Computed values

r2SCAN-L predicts that Sr2Zn3Al5 in P-4m2 (-3% biaxial strain in the (110) plane) has a V/N of 20 Å³ per atom. DFT (PBEsol) predicts that RuCrSb2 in Pmc21 has a D(E) averaged from about 0.2 eV below to about 0.2 eV above EF of 0.524 states/eV per atom, a DOS spin polarization near EF of -21.59 % and a highest spin moment of any atom of 2.667 μ_B. hybrid DFT (HSE06) predicts that Cd2GeSiN4 in I-42m (+3% biaxial strain in (001), no Poisson relaxation) has a calculated Eg of 1.3 eV. DSH gives K2InH5 in P4/mmm a calculated Eg (direct) of 3.840 eV.